At the r²SCAN level, Na2CdI4 (I-42m) shows a volume per atom of 46.4 Å3/atom.

According to r2SCAN+D3(BJ), epsilon-InSe (+1.2% biaxial strain in the (0001) plane) has a strain perpendicular to the (0001) plane of -0.964 %.

At the optB86b-vdW level, Y3GaN (Pm-3m) shows a mean density of states in a window of roughly ±0.4 eV centred on EF of 0.377 states/eV per atom.

According to MS1, α-Ga2O3 (R-3c) (+1% biaxial strain in the (10-10) plane) has a theoretical electronic band gap of 2.99 eV. Measurements on unstrained Ga2O3 (α, corundum, R-3c) find a band gap of 5.1 eV.